DFT (PBE) run on (001)-oriented Al₂Ir₂Ba surface (#129), another cut finished: γ_surf = 1.01 J m-2
r2SCAN meta-GGA run on (110)-oriented L10 AuCu surface (#123) finished: γ_surf = 1.28 J m-2
r²SCAN+rVV10 run on (100)-oriented RhBiTe surface (#198) finished: γ_surf = 0.98 J m-2
r2SCAN meta-GGA run on (10-2)-oriented Zr₂Hf surface (#8) finished: γ_surf = 1.92 J m-2
r²SCAN+rVV10 run on (112)-oriented Pd₂SrSi₂ surface (#139) finished: γ_surf = 1.20 J m-2
r2SCAN meta-GGA run on (10-10)-oriented Pt₂Sr₂H surface (#187) finished: γ_surf = 0.68 J m-2
r²SCAN+rVV10 run on (001)-oriented Ni₄La₃Si₄ surface (#139), no spin finished: γ_surf = 0.58 J m-2
DFT (PBE) run on (331)-oriented Ag₂ScLa surface (#225) finished: γ_surf = 0.90 J m-2
r²SCAN+rVV10 run on L12 ScAl3 (Pm-3m), (100) surface finished: γ_surf = 1.60 J m-2
r2SCAN meta-GGA run on (011)-oriented AuPd surface (#51) finished: γ_surf = 1.28 J m-2
DFT (PBE) run on ThGa (Pnma), (101) surface finished: γ_surf = 1.29 J m-2
r²SCAN+rVV10 run on (10-14)-oriented CeSrN₂ surface (#166) finished: γ_surf = 0.87 J m-2